## ScAgCs2Cl6 (Fm-3m)
DFT-PBEsol results
lowest optical phonon at the zone centre (negative if imaginary): 43.36 cm⁻¹

## InNi5 (Cmmm)
PET-OMat-S (machine-learned potential) results
remark: without LO-TO splitting
top optical phonon: 259 cm⁻¹